First-principles data

At the DFT (PBE) level, the V_K[0] defect (10-fold site) in rhombohedral K4CdP2 (R-3m, no. 166) (calculated in a cell of 28 atoms) shows a cell spin magnetic moment of 0.997 μB and a max. atomic spin moment ms of 0.051 μB.
At the SCAN level, the N_O defect in tausonite (SrTiO3) (16.7% N substitution) shows a cell spin magnetic moment of 1 μB and a max. atomic spin moment ms of 0.294 μB.
At the optB88-vdW level, the Mn_Mg defect (next to 2 Se and 2 Te) in tetragonal Mg3SeTe2 (I-4m2, no. 119) (6.67% Mn substitution) shows a cell spin magnetic moment of 5 μB and a max. atomic spin moment ms of 4.414 μB.
According to DFT-LDA, the Ga_Si defect (site 1 of 2) in hexagonal SiC (P-6m2, no. 187) (substituted fraction x = 1/18) (remark: doubtful) has a cell spin magnetic moment of 0.015 μB and a max. atomic spin moment ms of 0.001 μB.